Computed values

Crystal & Symmetry & Theory & Result \\
\hline
orthorhombic V6Mo5Sb & No. 71 & DFT (r2SCAN) & nearest neighbours (V–Mo) 2.61 Å; nearest neighbours (V–Sb) 2.74 Å \\
Sr3CaO4 & Cmmm & DFT (r2SCAN) & bulk modulus 98 GPa \\